Calculated properties

| formula | system | method | remark | result |
|---|---|---|---|---|
| Al(CH2CHCH2)Cl(ads) → AlCl(ads) + CH2CHCH2(ads) on mixed-terminated (Al/Rh) RhAl(110) | - | harmonic transition-state theory on optB88-vdW//rev-vdW-DF2 | the same calculation in rev-vdW-DF2 missed its lab check on barriers | 200 °C forward rate constant, log10(k/s⁻¹) 8.9; 300 °C forward rate constant, log10(k/s⁻¹) 9.5; 400 °C forward rate constant, log10(k/s⁻¹) 9.8; log10 of the reverse rate coefficient in s⁻¹ per surface site at 300 °C, for unit coverages of the reacting species 7.5 |
| SiH2F(a) → SiH2(a) + F(a) on the Si-terminated (112) face of the tetragonal polymorph of MoSi2 | - | harmonic transition-state theory on rev-vdW-DF2 | this method missed its lab check on barriers | 200 °C forward rate constant, log10(k/s⁻¹) 4.8; 300 °C forward rate constant, log10(k/s⁻¹) 6.1; 400 °C forward rate constant, log10(k/s⁻¹) 6.9; log10 of the reverse rate coefficient in s⁻¹ per surface site at 300 °C, for unit coverages of the reacting species 2.5 |
| surface step CH2CHC(C)O* + O* → CHCHC(C)O* + OH* on the (10-15) face of ruthenium | - | harmonic transition-state theory on optB88-vdW//rev-vdW-DF2 | the same calculation in rev-vdW-DF2 missed its lab check on barriers | log10 of the forward rate constant in s⁻¹ at 200 °C, per site at unit coverages -4.7; log10 of the forward rate constant in s⁻¹ at 300 °C, per site at unit coverages -1.6; log10 of the forward rate constant in s⁻¹ at 400 °C, per site at unit coverages 0.6; log10 of the reverse rate coefficient in s⁻¹ per surface site at 300 °C, for unit coverages of the reacting species 2.7 |
| N2H4* → 2 NH2* on (CH3)3CN-precovered Mo(110) (1.7 (CH3)3CN/nm²) | in-plane cell area 1.75 nm² | harmonic transition-state theory on r2SCAN+rVV10//rev-vdW-DF2 | the same calculation in rev-vdW-DF2 missed its lab check on clean surfaces' barriers | 200 °C forward rate constant, log10(k/s⁻¹) 10.7; 300 °C forward rate constant, log10(k/s⁻¹) 11.2; 400 °C forward rate constant, log10(k/s⁻¹) 11.6; log10 of the reverse rate coefficient in s⁻¹ per surface site at 300 °C, for unit coverages of the reacting species -15.3 |